DFT results

reduced-density amorphous InGaZnO₄ (ρ = 4.75 g cm⁻³), O atom (bonded to 1 In, 1 Ga and 1 Zn; 2.96 Å from the defect) at an O vacancy holding one H (charge +1; as H on metal; the missing O was bonded to 2 In, 1 Ga and 1 Zn; nearest metals Zn at 2.1 Å, Ga at 2.2 Å, In at 2.6 Å, In at 2.7 Å and Ga at 3.3 Å); LAK on r2SCAN geometries (remark: such values missed their lab check; a learned potential made the glass); quadrupole coupling C_Q of ¹⁷O 4.30 MHz